{"compound": "Fe3Co2Pt4 intermetallic", "space_group": "C2/m", "method": "DFT (PBEsol)", "formation energy [eV per atom]": -0.1}
{"compound": "VIrCoAl intermetallic", "space_group": "F-43m", "system": "(110) surface plane, d_slab = 8.3 Å", "method": "DFT (PBEsol)", "net magnetic moment μ [μ_B/atom]": 0.1}
{"compound": "ordered PdGeSe0.75S0.25", "space_group": "P1", "method": "r2SCAN meta-GGA", "formation energy [eV per atom]": -0.5}
{"compound": "MgGa5 intermetallic", "space_group": "C2/m", "system": "(110) surface plane, d_slab = 3.7 Å", "method": "BEEF-vdW", "E_vac − E_F [eV]": 4.5}
{"compound": "β-BeO", "method": "DFT-LDA", "lowest photon energy hν with α ≥ 10 μm⁻¹ [eV]": 8.001, "optical reflectivity at a wavelength of 589 nm [%]": 7.297, "n at 589 nm": 1.740, "extinction coefficient κ (λ = 589 nm)": 0.000, "n at 193 nm": 1.923, "extinction coefficient κ (λ = 193 nm)": 0.000, "lab value": "BeO (hexagonal, P63mc): refractive index 1.719 (293 K)"}
{"compound": "MgRh2Zn2", "system": "(100) film, about 14 Å thick (on the ordered crystal's own axes), with Cd for the outermost Zn", "method": "HSE06 hybrid DFT", "E_vac − E_F [eV]": 4.0}
{"compound": "ordered PbS0.25Se0.75", "space_group": "C2/m", "method": "DFT-LDA", "remark": "doubtful: it includes the strain energy of another functional's geometry", "formation energy [eV per atom]": -0.5}
{"compound": "tantalum manganese sulfide (TaMn2S6)", "space_group": "C2/m", "system": "nanosheet, 1L", "method": "r2SCAN meta-GGA", "remark": "doubtful: it includes the strain energy of another functional's geometry", "formation energy [eV per atom]": -0.9}
{"compound": "hafnium niobium vanadium nitride (HfNb2VN4)", "space_group": "P3m1", "system": "neutral Nb-on-vanadium antisite, 32-site supercell", "method": "r2SCAN meta-GGA", "electronic DOS in a window of about ±0.4 eV centered on the Fermi energy [states/eV per atom]": 0.276}
{"compound": "Cu5Al intermetallic", "space_group": "P-62m", "system": "(10-10) surface plane, d_slab = 15.3 Å", "method": "r2SCAN+D4", "E_vac − E_F [eV]": 4.4}
{"compound": "molybdenum bromide (MoBr4)", "space_group": "C2/m", "method": "MS2", "largest local magnetic moment (spin contribution) [Bohr magnetons]": 0.895}
{"compound": "pyrite-type O2Rh", "system": "(110) surface plane, d_slab = 6.8 Å", "method": "DFT-LDA", "remark": "doubtful: it includes the strain energy of another functional's geometry", "E_surf [J/m^2]": 2.2}
{"compound": "Ag3Ba4LiPd4Zn4", "space_group": "R3m", "method": "PET-OMat-S (machine-learned potential)", "cell volume per atom [Å3/atom]": 26}
{"compound": "Sc3In2Al intermetallic", "space_group": "P4/mmm", "system": "neutral Sc vacancy (next to 8 In and 4 Sc), 24-site supercell", "method": "HSE06 hybrid DFT", "electronic DOS in a window of about ±0.4 eV centered on the Fermi energy [states/eV per atom]": 0.479}
{"compound": "barium ruthenium zinc nitride (Ba2RuZnN)", "space_group": "P4/mmm", "system": "O incorporated on the N sublattice, substituted fraction x = 1/6", "method": "PBEsol+DMFT", "largest long-lived d-shell local moment in the paramagnetic state [Bohr magnetons]": 0.114, "largest instantaneous d-shell magnetic moment [Bohr magnetons]": 1.459}
{"compound": "EuZn2 intermetallic", "space_group": "Imma", "method": "DFT (PBEsol)", "density [g/cm3]": 7.614, "nearest-neighbor distance averaged over all atoms [Å]": 2.766, "lattice parameter a [Å]": 4.552, "b-axis lattice constant [Å]": 7.316, "length of lattice vector c [Å]": 7.406, "average distance between Zn and its 10 nearest neighbours [Å]": 2.971}